1. (010) SnGeP4N8 surface (Pc): r2SCAN+rVV10 surface energy 1.35 J/m2
2. Gd8AgGa7O24 (P1): r²SCAN volume 11.5 Å³/atom
3. Cs3BiSe4 (P2_1/c): r2SCAN+rVV10 volume 38.5 Å³/atom
4. Ta3MoS8 (Cm): r2SCAN+rVV10 (remark: the magnetic order is undecided) net magnetic moment 0.08 μB/atom
5. ScSbO3 (Pnma): r²SCAN calculated band gap 2.53 eV
6. MgZnSi2N4 (Pc): r2SCAN+rVV10 volume 10.4 Å³/atom
7. CsTlMgSnO4 (P21): HSE calculated least direct gap 4.29 eV, density 5.75 g/cm³, energy above competing phases 81 meV/atom
8. LaHfAsS2 (Pnma): r2SCAN+rVV10 volume 22.2 Å³/atom
9. GaAl3Sb4 (I-42m): r2SCAN+rVV10 net magnetic moment 0.00 μB/atom
10. AcRuO3 (Pnma): r²SCAN formation energy -2.38 eV/atom
11. (10-10) CdScHf2N2 surface (P6_3/mmc): LDA surface energy 1.85 J/m2
12. SrIn14TcO24 (P-1): r²SCAN formation energy -1.88 eV/atom
13. NaLi5O3 (P4/nmm): r²SCAN formation energy -1.87 eV/atom
14. K4Bi3SbO12 (R-3): HSE calculated band gap with spin-orbit coupling 2.84 eV
15. Zn2Si5O12 (C2): r2SCAN+rVV10 calculated least direct gap 4.92 eV
16. (102) ZrCuGe2 surface (P4/nmm): r²SCAN work function 4.40 eV
17. half-Heusler lithium zinc antimonide, H in an interstitial position: the study of a defect (r2SCAN, against HSE06's band edges) defect's formation energy in mid-gap, under the growth that favours it 1.36 eV
18. FeNiB (C2), (001) surface: r²SCAN (remark: on the second side of (001), with the saddle 0.02 eV below the gas) barrier to splitting gaseous H2O in r2SCAN 0.00 eV
19. TlIn2O3(OH)3 (Pmn2_1), element: H: the filling of voids (r2SCAN+rVV10) H atoms taken up per formula unit 2
20. GeSi14C15 (Cm): r2SCAN+rVV10 formation energy -0.28 eV/atom
21. MgAu2Ga (P63/mmc), (11-22) surface: r²SCAN work function 4.23 eV
22. Sc4Pt7As6 (Im-3m): r²SCAN calculated band gap 0.00 eV
23. LaMoN3 (R3c): GGA-PBEsol formation energy -1.02 eV/atom
24. Rb2CuTaTe2Se2 (C2/c): r2SCAN+rVV10 density 5.13 g/cm³, energy above competing phases 11 meV/atom, cohesive energy 4.00 eV/atom